the aqueous cleavage of the Ge-Ge bond of GeH2F-GeH3 (a cluster model of germanium) by OH⁻ (3 further explicit waters, etchant at 1 mol/L, associative path) was studied in ωB97M-V/C-PCM//B3LYP-D4 (remark: this method missed its lab check; the change with temperature is unreliable; ωB97M-V's barriers for Ge and SiGe are far above those from measured etch rates), where its log10 k (Eyring, per bond, k in s⁻¹, 80 °C, 1 M etchant) equals 1.5.